First-principles data

With r2SCAN+rVV10, we obtain for MnSbSe3 (Pnma) a Mn 3d PDOS at E$_{F}$ (states/eV/Mn atom) of 0.25, a Sb 5s PDOS at E$_{F}$ (states/eV/Sb atom) of 0.022, a Sb 5p PDOS at E$_{F}$ (states/eV/Sb atom) of 0.056 and a Se 4p PDOS at E$_{F}$ (states/eV/Se atom) of 0.25.
With r²SCAN, we obtain for Hf$_{2}$Au$_{3}$ (I4/mmm) a Hf 5d PDOS at E$_{F}$ (states/eV/Hf atom) of 1.26 and an Au 5d PDOS at E$_{F}$ (states/eV/Au atom) of 0.12.
Calculations on Ca$_{2}$Cu$_{3}$AuAs$_{4}$ (P-4m2) with r²SCAN yield a Ca 3d PDOS at E$_{F}$ (states/eV/Ca atom) of 0.16, a Cu 3d PDOS at E$_{F}$ (states/eV/Cu atom) of 0.18, an Au 5d PDOS at E$_{F}$ (states/eV/Au atom) of 0.18, an As 4s PDOS at E$_{F}$ (states/eV/As atom) of 0.028 and an As 4p PDOS at E$_{F}$ (states/eV/As atom) of 0.46.
Calculations on Zr$_{6}$PdSb$_{2}$ (P-62m) with r²SCAN yield a Zr 4d PDOS at E$_{F}$ (states/eV/Zr atom) of 0.86, a Pd 4d PDOS at E$_{F}$ (states/eV/Pd atom) of 0.16, a Sb 5s PDOS at E$_{F}$ (states/eV/Sb atom) of 0.007 and a Sb 5p PDOS at E$_{F}$ (states/eV/Sb atom) of 0.066.
Calculations on MnPd$_{6}$Sb$_{2}$ (C2/m) with r²SCAN yield a Mn 3d PDOS at E$_{F}$ (states/eV/Mn atom) of 0.19, a Pd 4d PDOS at E$_{F}$ (states/eV/Pd atom) of 0.29, a Sb 5s PDOS at E$_{F}$ (states/eV/Sb atom) of 0.11 and a Sb 5p PDOS at E$_{F}$ (states/eV/Sb atom) of 0.44.
With r²SCAN, we obtain for TaPdAl$_{2}$ (P4/mmm) a Ta 5d PDOS at E$_{F}$ (states/eV/Ta atom) of 0.79, a Pd 4d PDOS at E$_{F}$ (states/eV/Pd atom) of 0.16 and an Al 3p PDOS at E$_{F}$ (states/eV/Al atom) of 0.19.
With r²SCAN, we obtain for CuAuGa (Ama2) a Cu 3d PDOS at E$_{F}$ (states/eV/Cu atom) of 0.10, an Au 5d PDOS at E$_{F}$ (states/eV/Au atom) of 0.078, a Ga 4s PDOS at E$_{F}$ (states/eV/Ga atom) of 0.13 and a Ga 4p PDOS at E$_{F}$ (states/eV/Ga atom) of 0.30.
Calculations on MnPd$_{6}$Al (P4/mmm) with r²SCAN yield a Mn 3d PDOS at E$_{F}$ (states/eV/Mn atom) of 0.28, a Pd 4d PDOS at E$_{F}$ (states/eV/Pd atom) of 0.82 and an Al 3p PDOS at E$_{F}$ (states/eV/Al atom) of 0.15.
With r2SCAN+U, we obtain for Li$_{4}$Cu$_{3}$Cr$_{3}$Sb$_{2}$O$_{16}$ (Cm) a Cu 3d PDOS at E$_{F}$ (states/eV/Cu atom) of 0.25, a Cr 3d PDOS at E$_{F}$ (states/eV/Cr atom) of 0.26, a Sb 5s PDOS at E$_{F}$ (states/eV/Sb atom) of 0.002, a Sb 5p PDOS at E$_{F}$ (states/eV/Sb atom) of 0.020 and an O 2p PDOS at E$_{F}$ (states/eV/O atom) of 0.074.
Calculations on Ca5Mg3 (I4/mcm) with r²SCAN yield a Ca 3d PDOS at E$_{F}$ (states/eV/Ca atom) of 0.80.
Calculations on YPd2ZnGa2 (P-3m1) with r²SCAN yield an Y 4d PDOS at E$_{F}$ (states/eV/Y atom) of 0.62, a Pd 4d PDOS at E$_{F}$ (states/eV/Pd atom) of 0.21, a Zn 3d PDOS at E$_{F}$ (states/eV/Zn atom) of 0.010, a Ga 4s PDOS at E$_{F}$ (states/eV/Ga atom) of 0.037 and a Ga 4p PDOS at E$_{F}$ (states/eV/Ga atom) of 0.47.
Calculations on Sr$_{2}$Cu$_{5}$Zn$_{4}$ (Fmmm) with r²SCAN yield a Sr 4d PDOS at E$_{F}$ (states/eV/Sr atom) of 0.54, a Cu 3d PDOS at E$_{F}$ (states/eV/Cu atom) of 0.082 and a Zn 3d PDOS at E$_{F}$ (states/eV/Zn atom) of 0.007.
Calculations on Y$_{3}$NbRu$_{4}$ (P4/mmm) with r²SCAN yield an Y 4d PDOS at E$_{F}$ (states/eV/Y atom) of 0.24, a Nb 4d PDOS at E$_{F}$ (states/eV/Nb atom) of 0.22 and a Ru 4d PDOS at E$_{F}$ (states/eV/Ru atom) of 0.32.
With r²SCAN, we obtain for Sc$_{4}$CSe$_{3}$ (I4/mmm) a Sc 3d PDOS at E$_{F}$ (states/eV/Sc atom) of 0.83, a C 2p PDOS at E$_{F}$ (states/eV/C atom) of 0.069 and a Se 4p PDOS at E$_{F}$ (states/eV/Se atom) of 0.044.
With r²SCAN, we obtain for Sr$_{3}$PdIn$_{3}$Sn$_{2}$ (P-62m) a Sr 4d PDOS at E$_{F}$ (states/eV/Sr atom) of 0.31, a Pd 4d PDOS at E$_{F}$ (states/eV/Pd atom) of 0.16, an In 5s PDOS at E$_{F}$ (states/eV/In atom) of 0.10, an In 5p PDOS at E$_{F}$ (states/eV/In atom) of 0.36, a Sn 5s PDOS at E$_{F}$ (states/eV/Sn atom) of 0.023 and a Sn 5p PDOS at E$_{F}$ (states/eV/Sn atom) of 0.40.
Calculations on Fe$_{7}$Rh (Im-3m) with r²SCAN yield a Fe 3d PDOS at E$_{F}$ (states/eV/Fe atom) of 0.73 and a Rh 4d PDOS at E$_{F}$ (states/eV/Rh atom) of 0.25.